Simulation summary

Ca3Co4Ga4 [I-43m] by DFT-r2SCAN -> interband ε_2 at 3 eV 12, interband ε_2 at 5 eV 6.1
Sr2MgIn3 [Fmmm] by DFT-r2SCAN -> interband ε_2 at 3 eV 9.6, interband ε_2 at 5 eV 3.5
InZn2Rh4Zr [P4/mmm, #123] by DFT-r2SCAN -> interband ε_2 at 0.5 eV 24, interband ε_2 at 0.75 eV 25, interband ε_2 at 1 eV 24, interband ε_2 at 1.25 eV 27, interband ε_2 at 1.5 eV 23, interband ε_2 at 2 eV 22
Zn12Sm [I4/mmm, #139] by DFT-r2SCAN -> interband ε_2 at 0.5 eV 60, interband ε_2 at 0.75 eV 51, interband ε_2 at 1 eV 41, interband ε_2 at 1.25 eV 30, interband ε_2 at 1.5 eV 31, interband ε_2 at 2 eV 36
Rh4LaAs3 [P4/mmm, #123] by DFT-r2SCAN -> interband ε_2 at 3 eV 10, interband ε_2 at 5 eV 9.2
GaNi9Zr2 [P4/mmm, #123] by DFT-r2SCAN -> interband ε_2 at 0.5 eV 28, interband ε_2 at 0.75 eV 26, interband ε_2 at 1 eV 38, interband ε_2 at 1.25 eV 46, interband ε_2 at 1.5 eV 53, interband ε_2 at 2 eV 33
BaPdAuGa2 [P4/nmm] by DFT-r2SCAN -> interband ε_2 at 3 eV 5.6, interband ε_2 at 5 eV 5.1
CaZr4Pd5 [P4/mmm] by DFT-r2SCAN -> interband ε_2 at 3 eV 6.4, interband ε_2 at 5 eV 10
GaPtLaCa [Amm2, #38] by DFT-r2SCAN -> interband ε_2 at 0.5 eV 64, interband ε_2 at 0.75 eV 42, interband ε_2 at 1 eV 51, interband ε_2 at 1.25 eV 28, interband ε_2 at 1.5 eV 19, interband ε_2 at 2 eV 11
PtMg [Pm-3m, #221] by DFT-r2SCAN -> interband ε_2 at 3 eV 6.7, interband ε_2 at 5 eV 4.9
Ga3PtLa4 [Pmm2, #25] by DFT-r2SCAN -> interband ε_2 at 3 eV 9.4, interband ε_2 at 5 eV 7.6
Ba3Rh7In2 [R-3m] by DFT-r2SCAN -> interband ε_2 at 3 eV 11, interband ε_2 at 5 eV 6.6